Computed values

## hexagonal Li3Sb in P63/mmc, (0001) surface, 12.5 Å film
PBE results
specific surface energy: 0.36 J/m^2

## (0 1 0) SnGe<sub>4</sub>Se<sub>2</sub>Te<sub>3</sub> surface in Cm, 8.2 Å film
PBEsol results
specific surface energy: 0.32 J/m^2

## Li4CuFeCl8 in No. 12
HSE06 results
largest local magnetic moment (spin contribution): 3.750 μB

## Bi<sub>2</sub>Sb<sub>4</sub>Se<sub>2</sub>Te<sub>7</sub> in C2/m
PET-OMat-S+D3(BJ) (machine-learned potential) results
shear modulus (VRH average): 16.40 GPa
isotropic Young's modulus in the Voigt–Reuss–Hill (VRH) scheme: 42.74 GPa

## Ga2S2Se in Imm2
HSE06@PBE results
calculated minimum direct band gap: 1.516 eV

## NbMoSe4 in P-6m2, neutral Nb interstitial, 24-atom cell, from the pure elements
r2SCAN+rVV10 results
remark: doubtful: it includes the strain energy of another functional's geometry
energy of formation: 0.73 eV

## orthorhombic tridymite (SiO2) in C2221, (110) surface, 13.2 Å film
SCAN results
valence band maximum below the vacuum level: 6.82 eV
measured: SiO2 (amorphous): ionisation energy = 9.4 eV

## ZrHfO4 in P21/m, (010) surface, 6.9 Å film
HSE06@PBE results
valence band maximum below the vacuum level: 8.06 eV

## TiSiC<sub>2</sub> in P3m1, neutral carbon on the silicon site (site 1 of 2), 32-atom cell, from the pure elements
PBE results
energy of formation: 4.63 eV

## (0 1 0) Zr<sub>4</sub>HfN<sub>5</sub> surface in Immm, 4.5 Å film
PBEsol results
vacuum work function: 2.77 eV

## VO<sub>2</sub>(R), (1 0 0) face, 11.4 Å film
LDA results
remark: doubtful
vacuum work function: 6.08 eV
measured: VO2 (P21/c): work function = 4.81 eV

## Al2InGaTe3Se in Immm, no. 71, (010) surface plane, thickness t = 14.6 Å
LDA results
remark: doubtful: it includes the strain energy of another functional's geometry
specific surface energy: 0.41 J/m^2

## MnCo in Pm-3m
r2SCAN results
density of states within about 0.2 eV of the Fermi energy: 0.745 states/eV per atom
Fermi velocity averaged over the Fermi surface: 3.485 10⁵ m/s
spin polarisation in the vicinity of the Fermi level: 84.89 %
largest local magnetic moment (spin contribution): 3.030 μB

## Bi<sub>2</sub>YLaSe<sub>4</sub> in P4/mmm
LDA (VWN) results
remark: doubtful
density of states within about 0.4 eV of the Fermi energy: 0.588 states/eV per atom

## CaAlAs in P3m1, (11-20) surface, 7.9 Å film
PBEsol results
average distance from each atom to its closest neighbor: 2.626 Å
extent of the slab's atomic coordinates along the surface normal: 5.553 Å
minimum distance between any two atoms: 2.479 Å

## Pb<sub>3</sub>Se<sub>2</sub>Te in P-3m1, gallium substitutional on lead (next to 3 Se and 3 Te), under -1.5% of biaxial strain in the (0001) plane ({111} on the underlying cubic axes), 16.7% Ga
AM05 results
remark: doubtful
total magnetic moment per cell: 0.001 μB
largest local magnetic moment (spin contribution): 0.000 μB